Computed values

Calculations on the O-doped Σ3 (111)[1-10] coherent twin grain boundary of fcc Cu (interstitial segregant, 6.02 atoms/nm² of boundary) with PBEsol + Landauer transport (remark: the same calculation in r2SCAN missed its lab check on pure metals' clean boundaries) yield a ΔRA relative to the clean boundary of 1.32 fΩ m², a specific resistance of 1.35 fΩ m², a mean reflection coefficient for electrons of 60.0 % and a Landauer conductance divided by cross-sectional area of 0.4460 ×10¹⁵ S/m². With PBEsol + Landauer transport, we obtain for Sc at the (10-12)[1-210] symmetric tilt grain boundary in hcp Ru (on Ru sites, solute coverage 2.92 atoms/nm²) (remark: the same calculation in r2SCAN missed its lab check on pure metals' clean boundaries; may not be converged) a ΔRA relative to the clean boundary of 0.048 fΩ m², a specific resistance of 0.592 fΩ m², a mean reflection coefficient for electrons of 50.6 % and a Landauer conductance divided by cross-sectional area of 0.8550 ×10¹⁵ S/m². With r²SCAN + Landauer transport, we obtain for the titanium-containing Σ = 5 (001) twist boundary in face-centred cubic Rh (on Rh sites, solute coverage 2.77 atoms/nm²) (remark: this method missed its lab check on pure metals' clean boundaries; the solute changed the boundary's structure; may not be converged) a ΔRA relative to the clean boundary of 0.107 fΩ m², a specific resistance of 0.505 fΩ m², a mean reflection coefficient for electrons of 54.6 % and a Landauer conductance divided by cross-sectional area of 1.080 ×10¹⁵ S/m². Calculations on B at the Σ9 (114)[1-10] symmetric tilt grain boundary in bcc W (interstitial, 1.17 solute atoms per nm²) with r²SCAN + Landauer transport (remark: this method missed its lab check on pure metals' clean boundaries; may not be converged) yield a ΔRA relative to the clean boundary of -0.010 fΩ m², a specific resistance of 1.31 fΩ m², a mean reflection coefficient for electrons of 53.3 % and a Landauer conductance divided by cross-sectional area of 0.4064 ×10¹⁵ S/m². With r²SCAN + Landauer transport, we obtain for the interstitially C-doped 31° (-5 -3 4)/(-3 2 1) asymmetric GB in theta-phase CuAl2 (rank 3 among 95 sites, lowest MLIP energy first, solute density 0.91 nm⁻²) (remark: this method missed its lab check on pure metals' clean boundaries) a ΔRA relative to the clean boundary of 0.073 fΩ m², a specific resistance of 1.07 fΩ m², a R̄ (incident from (-5 -3 4) grain) of 51.1 %, a R̄ (incident from (-3 2 1) grain) of 49.6 % and a Landauer conductance divided by cross-sectional area of 0.4699 ×10¹⁵ S/m². With PBEsol + Landauer transport, we obtain for the Σ9 (221)[1-10] symmetric tilt CSL boundary in a bicrystal of CsCl-type NiAl with carbon in interstitial boundary sites (segregant areal density 4.06 nm^-2) (remark: the same calculation in r2SCAN missed its lab check on pure metals' clean boundaries; a lower structure may exist; may not be converged) a ΔRA relative to the clean boundary of 0.12 fΩ m², a specific resistance of 1.18 fΩ m², a mean reflection coefficient for electrons of 55.7 % and a Landauer conductance divided by cross-sectional area of 0.4711 ×10¹⁵ S/m². Calculations on the C11b MoSi2 (112)[1-10] symmetric tilt GB with Al on Mo sites (segregant areal density 1.22 nm^-2) with PBEsol + Landauer transport (remark: the same calculation in r2SCAN missed its lab check on pure metals' clean boundaries; may not be converged; sensitive to the cell, as the crystal has few channels) yield a ΔRA relative to the clean boundary of -4.7 fΩ m², a specific resistance of 8.96 fΩ m², a mean reflection coefficient for electrons of 56.4 % and a Landauer conductance divided by cross-sectional area of 0.06293 ×10¹⁵ S/m². Calculations on the H-doped Σ9 (114)[1-10] symmetric tilt grain boundary in bcc Mo (interstitial segregant, 4.75 atoms/nm² of boundary) with LAK + Landauer transport (remark: the same calculation in r2SCAN missed its lab check on pure metals' clean boundaries) yield a ΔRA relative to the clean boundary of -0.127 fΩ m², a specific resistance of 0.829 fΩ m², a mean reflection coefficient for electrons of 49.5 % and a Landauer conductance divided by cross-sectional area of 0.5976 ×10¹⁵ S/m². With PBEsol + Landauer transport, we obtain for the CsCl-type RuAl Σ3 (112)[1-10] symmetric tilt boundary with P replacing Ru (segregant areal density 2.29 nm^-2) (remark: the same calculation in r2SCAN missed its lab check on pure metals' clean boundaries; the solute changed the boundary's structure; may not be converged) a ΔRA relative to the clean boundary of 0.631 fΩ m², a specific resistance of 1.25 fΩ m², a mean reflection coefficient for electrons of 63.2 % and a Landauer conductance divided by cross-sectional area of 0.5038 ×10¹⁵ S/m². Calculations on N at the Σ9 (221)[1-10] symmetric tilt grain boundary in fcc Ir (interstitial, 1.13 solute atoms per nm²) with LAK + Landauer transport (remark: the same calculation in r2SCAN missed its lab check on pure metals' clean boundaries; may not be converged) yield a ΔRA relative to the clean boundary of 0.037 fΩ m², a specific resistance of 0.712 fΩ m², a mean reflection coefficient for electrons of 57.8 % and a Landauer conductance divided by cross-sectional area of 0.8123 ×10¹⁵ S/m². Calculations on Σ11 (113)[1-10] symmetric tilt grain boundary of CaF2-structured CoSi2 with substitutional Si on Co sites (segregant areal density 1.07 nm^-2) with PBEsol + Landauer transport (remark: the same calculation in r2SCAN missed its lab check on pure metals' clean boundaries; the solute hardly binds there; the solute's site lies off the boundary plane; may not be converged) yield a ΔRA relative to the clean boundary of 0.050 fΩ m², a specific resistance of 1.92 fΩ m², a mean reflection coefficient for electrons of 60.9 % and a Landauer conductance divided by cross-sectional area of 0.3169 ×10¹⁵ S/m². Calculations on Si substituting for Al at the Σ3 (112)[1-10] symmetric tilt grain boundary in L12 Al3Sc (segregant areal density 0.61 nm^-2) with r²SCAN + Landauer transport (remark: this method missed its lab check on pure metals' clean boundaries; may not be converged) yield a ΔRA relative to the clean boundary of -0.010 fΩ m², a specific resistance of 1.77 fΩ m², a mean reflection coefficient for electrons of 49.9 % and a Landauer conductance divided by cross-sectional area of 0.2817 ×10¹⁵ S/m².